Simulation summary

Calculations on [Cu(C2H3O2)3]²⁻ dissolved in water (T-shaped, singlet, ligand bound by 3 carboxyl O; ligand, in any protonation state: acetate) with B3LYP-D4/C-PCM with 12 explicit outer waters yield a Cu–O(ligand carboxyl) bond distance (mean) of 2.082 Å, a number of H-bonds donated by the solute to the outer waters of 0.00 and a number of hydrogen bonds accepted from outer-sphere water molecules of 10.